Compound; Space group; Case; Functional; Remark; Result
W7Nb; No. 115; [100] axis strained by +1.6%, remaining dimensions unchanged; LAK; doubtful; density of states within about 0.2 eV of the Fermi energy 0.468 states/eV per atom
Hf4Zr6Cr3Ge; No. 194; -; PBE; -; "lattice parameter a 8.719 angstrom; unit-cell parameter c 8.604 angstrom"